Calculated properties

compound; space group; system; theory; remark; result
LaLuB12; Fm-3m, #225; -; r²SCAN; doubtful: the cell and its end members may not have kept one structure; E_mix (ref. LuB6 and LaB6, both Pm-3m) 4.008 meV per atom
ecandrewsite (zinc metatitanate); -; (0001) facet, 13.8 Å film; HSEsol; -; ionization potential (IP) 7.4 eV
ordered W0.75Mo0.25O3; P4, #75; nitrogen substitutional on oxygen (NO) (site 4 of 6), 4.17% N; PBE; -; "lattice parameter a 5.312 angstrom; unit-cell edge length c 8.086 angstrom; ⟨d_NN⟩ at the dopant site 1.789 angstrom; ΔV/V (per-atom volumes) 0.355 %"
Nb3Al8; C2/m, #12; zinc substitutional on aluminum (ZnAl) (site 2 of 4), 1 in 24; r²SCAN; doubtful: it includes the strain energy of another functional's geometry; substitutional energy 0.4 eV
ordered Hf0.75Ti0.25N; Pm-3m, #221; neutral hafnium-site vacancy (VHf), 32-atom cell; PBEsol; -; "average outward displacement of the defect's nearest neighbors 0.036 angstrom; maximum atomic displacement in the host lattice 0.092 angstrom"
YSc2InN4(100) surface; I-4m2, #119; 4.6 Å film; RPBE; doubtful: it includes the strain energy of another functional's geometry; surface energy 0.7 J m-2
Si4GeC3; P-43m, #215; boron substitutional on germanium (BGe), 1 in 4; PET-OMat-S (machine-learned potential); -; substitutional energy -2.1 eV
GeBiSbTe4; -; neutral tellurium-site vacancy (VTe) (next to 3 Bi and 3 Ge) in a sheet, 28-atom cell; PBE; doubtful; ionization potential (IP) 4.4 eV
ordered W0.25Mo0.75S1.25Se0.75; Cm, #8; neutral selenium antisite on the sulfur site (SeS) (site 4 of 5), 24-atom cell, from the pure elements; r2SCAN+D3(BJ); doubtful: it includes the strain energy of another functional's geometry; formation enthalpy 0.6 eV
ordered GaTe0.5S0.5; -; sheet; PBEsol; -; computed energy gap 0.9 eV
HfVO4(010) surface; Pc, #7; 4.9 Å film; PW91; -; ionization potential (IP) 5.2 eV
ordered FeSn0.125Ge0.125Si0.75; R3, #146; -; PBE; -; computed energy gap 0.0 eV
ordered Mg0.4Cd0.4Hg0.2Te; C2, #5; -; vdW-DF-cx; doubtful: it includes the strain energy of another functional's geometry; formation enthalpy -0.5 eV atom⁻¹
indium orthoniobate(001) surface; P2/c, #13; 7.7 Å film; HSE03; -; computed minimum direct band gap 3.875 eV
ordered Cd0.5Hg0.5Te; R3m, #160; -; PET-OMAD-S (machine-learned potential); -; average volume per atom 34 A^3/atom
nickel; -; (001) film, about 9 Å thick, with Fe for the outermost Ni; PBEsol; -; "density of electronic states g(E) within roughly 0.2 eV on either side of the Fermi level 1.280 states/eV per atom; spin polarization P close to the Fermi level -66.01 %; highest spin magnetic moment among all atomic sites 2.676 Bohr magnetons"